Computed values

crystal & case & method & remark & result \\
\hline
indium zinc oxide (amorphous, 1 In per 1 Zn) & Zn atom (bonded to 4 O at 1.94 to 2.08 Å), sample 2, generated by quenching, no defect introduced & r2SCAN with semicore states & such values missed their lab check; a learned potential made the glass & quadrupole coupling C_Q of ⁶⁷Zn 22.6 MHz \\
indium zinc oxide (amorphous, 1 In per 3 Zn) & Zn atom (bonded to 4 O at 1.97 to 2.06 Å), sample 3, generated by quenching, no defect introduced & DFT (r2SCAN) & such values missed their lab check; a learned potential made the glass; the sign means little, as η is near 1 & quadrupole coupling C_Q of ⁶⁷Zn 18.6 MHz; field-gradient asymmetry η 0.91 \\
amorphous InGaZnO4 of low density (5.24 g/cm³) & Zn atom (bonded to 4 O; 3.08 Å from the defect) at an O vacancy holding one H (charge +1; as H on metal; the missing O was bonded to 2 Ga and 1 Zn; nearest metals Ga at 1.8 Å, Ga at 1.9 Å, Zn at 2.6 Å, Zn at 3.0 Å and Zn at 3.2 Å) & LAK on r2SCAN geometries & such values missed their lab check; a learned potential made the glass & quadrupole coupling C_Q of ⁶⁷Zn 28.1 MHz \\
amorphous oxide with a metal composition of In:Ga:Zn = 5:1:3 & Zn atom (bonded to 4 O; 3.83 Å from the defect) at an O vacancy (charge +2; the missing O was bonded to 2 In and 2 Zn; nearest metals Zn at 2.3 Å, In at 2.6 Å, Zn at 2.8 Å, In at 2.8 Å and Ga at 3.1 Å) & DFT (r2SCAN) & such values missed their lab check; a learned potential made the glass; includes a lasting rearrangement of the glass & quadrupole coupling C_Q of ⁶⁷Zn -29.6 MHz; field-gradient asymmetry η 0.23 \\
indium zinc oxide (amorphous, 1 In per 5 Zn) & Zn atom (bonded to 4 O; 2.92 Å from the defect) at an O vacancy (charge 0; the missing O was bonded to 1 In and 3 Zn; nearest metals Zn at 1.7 Å, Zn at 1.8 Å, Zn at 2.1 Å, In at 2.2 Å and Zn at 2.9 Å) & DFT (r2SCAN) & such values missed their lab check; a learned potential made the glass; it may ionize in a larger cell & quadrupole coupling C_Q of ⁶⁷Zn 26.1 MHz; field-gradient asymmetry η 0.86 \\
amorphous In-Ga-Zn oxide (In:Ga:Zn = 2:1:1) & Zn atom (bonded to 4 O; 3.53 Å from the defect) at an O vacancy (charge 0; the missing O was bonded to 2 In, 1 Ga and 1 Zn; nearest metals Zn at 1.4 Å, In at 2.3 Å, In at 2.4 Å, Ga at 2.4 Å and Zn at 3.5 Å) & HSE06 on r2SCAN geometries & such values missed their lab check; a learned potential made the glass; it may ionize in a larger cell & quadrupole coupling C_Q of ⁶⁷Zn 21.1 MHz \\
amorphous oxide with a metal composition of In:Ga:Zn = 2:1:2 & Zn atom (bonded to 3 O; 3.60 Å from the defect) at interstitial H (charge -1; as a hydroxyl; nearest metals In at 2.6 Å, Zn at 2.7 Å, In at 2.7 Å, In at 2.7 Å and In at 2.8 Å) & DFT (r2SCAN) & such values missed their lab check; a learned potential made the glass; it may ionize in a larger cell; metals trap two of the electrons, and in HSE06 such forms are almost never as stable as charge +1; includes a lasting rearrangement of the glass & quadrupole coupling C_Q of ⁶⁷Zn 54.9 MHz; field-gradient asymmetry η 0.13 \\
amorphous oxide with a metal composition of In:Ga:Zn = 1:1:2 & Zn atom (bonded to 4 O at 1.92 to 1.97 Å), sample 5, generated by quenching, no defect introduced & HSE06 on r2SCAN geometries & such values missed their lab check; a learned potential made the glass & quadrupole coupling C_Q of ⁶⁷Zn 24.8 MHz \\
amorphous oxide with a metal composition of In:Ga:Zn = 3:1:2 & Zn atom (bonded to 4 O; 3.38 Å from the defect) at an O vacancy holding two H (charge +2; as one H on metal and a hydroxyl; the missing O was bonded to 2 In and 1 Ga; nearest metals In at 2.1 Å, In at 2.4 Å, Ga at 2.4 Å, Ga at 3.2 Å and Zn at 3.5 Å) & HSE06 on r2SCAN geometries & such values missed their lab check; a learned potential made the glass; the sign means little, as η is near 1 & quadrupole coupling C_Q of ⁶⁷Zn -39.8 MHz \\
amorphous oxide with a metal composition of In:Ga:Zn = 4:2:3 & Zn atom (bonded to 4 O; 3.09 Å from the defect) at an O vacancy (charge +2; the missing O was bonded to 2 In and 1 Zn; nearest metals Zn at 2.0 Å, In at 2.4 Å, In at 2.6 Å, In at 3.1 Å and Zn at 3.1 Å) & LAK on r2SCAN geometries & such values missed their lab check; a learned potential made the glass & quadrupole coupling C_Q of ⁶⁷Zn 31.9 MHz \\
amorphous In-Ga-Zn oxide (In:Ga:Zn = 1:1:4) & Zn atom (with a share of the trapped electrons; neighbours O at 1.91, 2.01 and 2.04 Å; nearest metal Ga at 2.50 Å; 3.28 Å from the defect) at interstitial H (charge -1; as a hydroxyl; nearest metals Zn at 2.5 Å, Zn at 2.5 Å, Zn at 2.5 Å, Zn at 2.6 Å and Zn at 3.1 Å) & LAK on r2SCAN geometries & such values missed their lab check; a learned potential made the glass; metals trap two of the electrons, and in HSE06 such forms are almost never as stable as charge +1; the sign means little, as η is near 1 & quadrupole coupling C_Q of ⁶⁷Zn -11.5 MHz; field-gradient asymmetry η 0.98 \\
amorphous Ga-Zn oxide (Ga:Zn = 1:5) & Zn atom (bonded to 4 O; 3.97 Å from the defect) at an O vacancy (charge 0; the missing O was bonded to 4 Zn; nearest metals Zn at 1.5 Å, Zn at 1.6 Å, Zn at 2.3 Å, Zn at 2.4 Å and Zn at 3.6 Å) & HSE06 on r2SCAN geometries & such values missed their lab check; a learned potential made the glass & quadrupole coupling C_Q of ⁶⁷Zn 19.7 MHz \\